DFT results

Q: What does HSE06 on r2SCAN geometries give for an O atom (bonded to 1 In, 1 Ga and 1 Zn at 1.84 to 2.09 Å) in glassy InGaZnO4 (sample 2, generated by quenching, no defect introduced) (remark: such values missed their lab check; a learned potential made the glass)?
A: The quadrupole coupling C_Q of ¹⁷O is 4.20 MHz.